Computed values

When (La, Sc) co-doped Ruddlesden-Popper Sr4Ti3O10 (1 La on Sr sites and 1 Sc on Ti sites per 2 formula units) (lowest-energy configuration found, zero stress, SG P1, ideal RP axes a ≤ b, single-domain, 0 K, strain held fixed) is calculated with r²SCAN+rVV10 with PBEsol's Born charges and ε∞ (remark: this method missed its lab check; the Ruddlesden-Popper cell can't hold tilts that may lower it; the cell is polar, so this may be a frozen ferroelectric's response), the orientationally averaged static dielectric constant is 90.2, the εa(0) is 135, the static εr along b is 106 and the c-axis static dielectric constant is 30.3.